{"formula": "Ni2CuAl6", "sg": "Immm", "xc": "MACE-MPA-0 (machine-learned potential)", "volume [Å³ per atom]": 15.5}
{"formula": "oxalonitrile (C2N2)", "sg": "Pbca", "case": "+2% (001) biaxial strain", "xc": "rev-vdW-DF2", "energy relative to the unstrained cell [meV/atom]": -0.047, "mean in-plane stress, positive in tension [GPa]": 0.273}
{"formula": "Rh5Co", "sg": "P-3m1", "case": "+0.5% biaxial strain in the (0001) plane", "xc": "GGA-PBEsol", "strain normal to the (0001) plane [%]": -0.256}
{"formula": "Fe5Al3", "sg": "Im-3m", "case": "(001) plane strained biaxially by +2%, remaining dimensions unchanged", "xc": "HSEsol", "computed band gap [eV]": 0.00}